Calculated properties

TiMnO4 [P2_1/c, #14], neutral titanium vacancy (V_{Ti}), 36-atom cell; HSE06 hybrid DFT (remark: doubtful: the result may owe much to the strain of another method's geometry); computed widest DOS gap near the Fermi level E_F 0.952 eV; computed HOMO-LUMO gap 0.952 eV
Ba4N2FBr [R-3m], As substituting for N, 1 in 8; HISS; computed widest DOS gap near the Fermi level E_F 2.095 eV; computed HOMO-LUMO gap 2.095 eV
RbKHgTe [F-43m, #216], lithium dopant on a potassium site (Li_{K}), 1 in 8; HSE06 hybrid DFT; computed widest DOS gap near the Fermi level E_F 2.317 eV; computed HOMO-LUMO gap 2.317 eV
Sc5GaN6 [Pmmm], O substituting for N (site 2 of 4), 1 in 24; r²SCAN+D3(BJ)-ATM; computed widest DOS gap near the Fermi level E_F 0.739 eV; computed HOMO-LUMO gap 0.000 eV
Cu2HgO4 [I41/amd], neutral Hg-on-Cu antisite, 28-atom cell; r²SCANh; computed widest DOS gap near the Fermi level E_F 1.022 eV; computed HOMO-LUMO gap 1.022 eV; total magnetization of the cell 1 μ_B; maximum site-projected spin moment 0.240 μ_B
Cs2NaInBr6 [Fm-3m]; r²SCAN+D4; computed widest DOS gap near the Fermi level E_F 2.452 eV; computed HOMO-LUMO gap 2.452 eV
Cs4SSe [R-3m, #166]; HISS; computed widest DOS gap near the Fermi level E_F 3.049 eV; computed HOMO-LUMO gap 3.049 eV
MgHgSe2 [I-42d, #122], neutral mercury antisite on the magnesium site (Hg_{Mg}), 32-atom cell; PBEsol0; computed widest DOS gap near the Fermi level E_F 1.927 eV; computed HOMO-LUMO gap 1.927 eV